Computed values

Crystal; System; Method; Remark; Result
C(CH3)CH2CH2CHCH ring adsorbed on Ru(0001); -; r²SCAN+rVV10//rev-vdW-DF2; the same calculation in rev-vdW-DF2 missed its lab check; E_f (vs. CH4(g), H2(g)) 4.31 eV
MoI(ads) on O-precovered Mo(110) with an O areal density of 8.0 × 10^14 cm⁻²; surface cell area 1.12 nm²; rev-vdW-DF2; "this method missed its lab check on clean surfaces; the layer rearranges into a higher form than its reference, and a lower one may exist"; reaction energy of formation from solid molybdenum, gaseous HI and gaseous H2 -0.50 eV